Computed values

- Ba$_8$Au$_3$Si$_{43}$ (#155): DFT (r2SCAN) V/N 20.9 Å³ per atom
- HfNbSe4 (P2/m): r2SCAN+rVV10 ε$_2$ at 0.5 eV excluding the intraband (Drude) term 3.3, ε$_2$ at 0.75 eV excluding the intraband (Drude) term 6.2, ε$_2$ at 1 eV excluding the intraband (Drude) term 6.3, ε$_2$ at 1.25 eV excluding the intraband (Drude) term 9.1, ε$_2$ at 1.5 eV excluding the intraband (Drude) term 12, ε$_2$ at 2 eV excluding the intraband (Drude) term 6.3
- CaCu2O2 (I41/amd): r2SCAN shifted to the HSE06 gap refractive index at 589 nm (E ⊥ c) 2.50, refractive index at 589 nm for light polarized along c 2.37
- ScZrIn6 (P4/mmm): DFT (r2SCAN) shear modulus of elasticity 21.9 GPa, Young's modulus 59.6 GPa, ν 0.36, mass per unit volume 7.62 g/cm3, bulk modulus 72.9 GPa, elastic anisotropy index Aᵁ 0.14
- CaCoRuO$_6$ (#149): hybrid DFT (HSE06) calculated band gap 1.12 eV
- AgCu$_3$S$_3$ (#148): DFT (r2SCAN) plasma energy ħω_p 2.71 eV, RMS Fermi velocity 2.55 ×10⁵ m/s, figure of merit ρ$_{0λ}$ 19.3 ×10⁻¹⁶ Ω m², lowest Drude plasma frequency 2.11 eV, max. plasma freq. 2.96 eV, product of resistivity and electron mean free path along the most favourable axis 17.0 ×10⁻¹⁶ Ω m²
- Sc(TeO3)Cl (Pnma): DFT (r2SCAN) chlorine electric field gradient (V$_{zz}$) 4.55 ×10²¹ V/m², (V$_{xx}$ − V$_{yy}$)/V$_{zz}$ at the Cl site 0.29, absolute value of the nuclear quadrupole coupling constant of chlorine 8.99 MHz, highest-frequency Cl NQR line 4.55 MHz
- Er$_4$Pt$_9$Al$_{24}$ (#2): DFT (r2SCAN) elastic stiffness constant C$_{11}$ 268 GPa, elastic stiffness constant C$_{12}$ 97.3 GPa, elastic stiffness constant C$_{13}$ 62.7 GPa, elastic stiffness constant C$_{22}$ 267 GPa, elastic stiffness constant C$_{23}$ 65.3 GPa, elastic stiffness constant C$_{33}$ 249 GPa
- Sc4CoNi2Pt (R-3m): DFT (r2SCAN) magnetic moment 0.00 μ_B/atom
- PdAg2Au (I4/mmm): DFT (r2SCAN) average QTAIM atomic volume of Pd 16.5 Å3, average QTAIM atomic volume of Ag 15.6 Å3, average QTAIM atomic volume of Au 18.9 Å3
- Hf$_6$Rh$_7$Ga$_{16}$ (#225): DFT (r2SCAN) Rh–Ga nearest-neighbor distance 2.51 Å, Hf–Ga nearest-neighbor distance 2.73 Å
- CuAu$_6$Al$_2$ (#69): DFT (r2SCAN) unscreened intraband plasma energy 7.87 eV, lowest bare plasma energy over all polarisations 7.76 eV, −ε′/ε″ (633 nm) 1.5, solar absorptance α$_s$ (opaque) 22 %, VLT (10 nm film) 35 %, hyperbolic window width 0.00 eV